crystal & case & functional & remark & result \\
\hline
reaction Hf(MeCp)2(NH)* → Hf(MeCp)2* + NH* on Hf/N-terminated HfN(100) & - & harmonic transition-state theory on rev-vdW-DF2 & this method missed its lab check on barriers; an adsorbate's ring lies on the surface, and has nearly left its metal; the barrier may be far too high, as the path may not begin at the reactant's lowest pose & log10 of the forward rate constant in s⁻¹ (200 °C) -10.8; log10 of the forward rate constant in s⁻¹ (300 °C) -6.6; log10 of the forward rate constant in s⁻¹ (400 °C) -3.7 \\
amorphous indium gallium oxide with an atomic In:Ga ratio of 1:1 & Ga atom (bonded to 5 O; 3.10 Å from the defect) at interstitial H (charge -1; as a hydroxyl; nearest metals Ga at 2.4 Å, In at 2.7 Å, In at 2.8 Å, Ga at 3.0 Å and Ga at 3.1 Å) & r²SCAN & such values missed their lab check; a learned potential made the glass; it may ionize in a larger cell; metals trap two of the electrons, and in HSE06 such forms are almost never as stable as charge +1 & quadrupole coupling C_Q of ⁷¹Ga 21.0 MHz; field-gradient asymmetry η 0.52 \\
amorphous InGaZnO₄ cooled from the melt at 270 K/ps & Zn atom (bonded to 4 O; 1.96 Å from the defect) at an O vacancy with one H 2.1 Å away (charge -1; as H on metal; the missing O was bonded to 1 Ga and 3 Zn; the metals nearest to the vacant site are Ga at 1.7 Å, Zn at 1.8 Å, Zn at 2.0 Å, Zn at 2.6 Å and Zn at 2.7 Å) & LAK on r2SCAN geometries & such values missed their lab check; a learned potential made the glass; it may ionize in a larger cell; metals trap two of the electrons, and in HSE06 such forms are almost never as stable as charge +1; includes a lasting rearrangement of the glass & quadrupole coupling C_Q of ⁶⁷Zn 30.0 MHz \\
C₂H₆ on (010)-oriented ScSi with a mixed Sc/Si terminating layer (crystal axes chosen so that c < a < b) & - & optB88-vdW//rev-vdW-DF2 & the same calculation in rev-vdW-DF2 missed its lab check & adsorption energy (negative if bound) -0.41 eV; formation energy (against CH4(g) and H2(g)) 0.30 eV \\